Calculated properties

Compound & Space group & System & Method & Result \\
\hline
Al3NP2 & P3m1 & same cell size and shape as Ga3NP2 & GGA-PBEsol & average distance from each atom to its closest neighbor 2.139 Å; average distance from the Al site to the atoms in its nearest-neighbour shell 2.216 Å \\
TiSi2C3 & I-4m2 & +1% biaxial strain in (001), no Poisson relaxation & GGA-PBEsol & average distance from each atom to its closest neighbor 1.927 Å; shortest C–neighbor distance in the first coordination shell 1.903 Å; maximum distance from C to its first-shell neighbors 2.024 Å \\
MgS & Fm-3m & same cell size and shape as MgSe & GGA-PBEsol & average distance from each atom to its closest neighbor 2.724 Å; mean distance between the sulfur site and the 6 closest atoms 2.724 Å \\
HfNbTiN3 & I4mm & same cell size and shape as HfZrTiN3 & r²SCAN & average distance from each atom to its closest neighbor 2.156 Å; mean distance between the niobium site and the 6 closest atoms 2.254 Å \\
B2AsSb & P-4m2 & -2.25% biaxial strain in (001), no Poisson relaxation & GGA-PBEsol & average distance from each atom to its closest neighbor 2.106 Å; shortest Sb–neighbor distance in the first coordination shell 2.199 Å; maximum distance from Sb to its first-shell neighbors 2.199 Å \\
MoAg2 & Immm & on the lattice of MoPt2 & r²SCAN & average distance from each atom to its closest neighbor 2.760 Å; mean distance between the silver site and the 12 closest atoms 2.777 Å \\
TaHfC2 & R-3m & same cell size and shape as TaNbC2 & GGA-PBEsol & average distance from each atom to its closest neighbor 2.211 Å; mean distance between the hafnium site and the 6 closest atoms 2.248 Å \\
rutile RuO2 & - & ε = +2.25% along [110], all other strain components zero & GGA-PBEsol & average distance from each atom to its closest neighbor 1.952 Å; shortest Ru–neighbor distance in the first coordination shell 1.933 Å; maximum distance from Ru to its first-shell neighbors 1.993 Å \\
Li3As & P63/mmc & same cell size and shape as Li3P & GGA-PBEsol & average distance from each atom to its closest neighbor 2.448 Å; mean distance between the arsenic site and the 11 closest atoms 2.604 Å \\
TiRuPtSi2 & I-4m2 & on the lattice of ZrRuPtSi2 & GGA-PBEsol & average distance from each atom to its closest neighbor 2.470 Å; mean distance between the titanium site and the 16 closest atoms 3.088 Å \\
TiSiC2 & P-4m2 & same cell size and shape as GeSiC2 & GGA-PBEsol & average distance from each atom to its closest neighbor 1.912 Å; mean distance between the titanium site and the 4 closest atoms 1.991 Å \\
In3P2Sb & I-4m2 & same cell size and shape as In3P2As & GGA-PBEsol & average distance from each atom to its closest neighbor 2.547 Å; mean distance between the antimony site and the 4 closest atoms 2.705 Å \\
NaAu & Fd-3m & same cell size and shape as NaIn & GGA-PBEsol & average distance from each atom to its closest neighbor 3.166 Å; mean distance between the gold site and the 8 closest atoms 3.166 Å \\
Pt2Ga3 & P-3m1 & +1.5% biaxial strain in (0001), no Poisson relaxation & GGA-PBEsol & average distance from each atom to its closest neighbor 2.542 Å; shortest Ga–neighbor distance in the first coordination shell 2.521 Å; maximum distance from Ga to its first-shell neighbors 3.105 Å \\
cubic ZnSe & - & +2% biaxial strain in (001), no Poisson relaxation & GGA-PBEsol & average distance from each atom to its closest neighbor 2.471 Å; shortest Zn–neighbor distance in the first coordination shell 2.471 Å; maximum distance from Zn to its first-shell neighbors 2.471 Å \\
TiB2 & P6/mmm & same cell size and shape as VB2 & GGA-PBEsol & average distance from each atom to its closest neighbor 1.908 Å; mean distance between the titanium site and the 12 closest atoms 2.280 Å \\